* BaSrAg2Te2F2 (space group P4mm): DFT (r2SCAN) static relative permittivity 13.4